{"compound": "cubic Laves phase TiCo2", "system": "cadmium substituting for titanium (Cd_Ti), 1/8 substitution", "method": "DFT-r2SCAN", "density of states within about 0.4 eV of the Fermi level [states/eV per atom]": 1.333}